Calculated properties

| Compound | Space group | Case | Theory | Remark | Result |
|---|---|---|---|---|---|
| FeCo3 | Pmmn | - | DFT (PBEsol) | doubtful: the run may have ended in a false, metastable or unconverged electronic or spin state | net magnetic moment μ 1.0 μ_B/atom |
| Sc6InGaAl4N12 | Cm | - | DFT (PBEsol) | doubtful: two programs disagree under PBEsol | electron band mass 1.16 mₑ |
| Cu2SrSnSe4 | I-42m | under 4 GPa | DFT (r2SCAN) | - | dilatation ΔV/V -8.834 % |
| Pd3Ni3GeSi5 | P4mm | [110] axis strained uniaxially by -1.2% | DFT (r2SCAN) | - | average volume per atom 13 Å^3/atom |